First-principles data

| Crystal | Theory | Remark | Single-path rate of adatom descent at the step via the hopping mechanism at 25 °C [s⁻¹] | Single-path rate of adatom descent at the step via the hopping mechanism at 100 °C [s⁻¹] | Single-path rate of adatom descent at the step via the hopping mechanism at 250 °C [s⁻¹] | Single-path rate of adatom descent at the step via the hopping mechanism at 400 °C [s⁻¹] |
|---|---|---|---|---|---|---|
| single Sb adatom at a triangular-microfacet step edge (B step) on the (111) face of Ag | transition-state theory on RPBE with r2SCAN+rVV10's prefactor | the same calculation in r2SCAN+rVV10 missed its lab check on barriers | 390 | 34000 | 5.5e+06 | 9.3e+07 |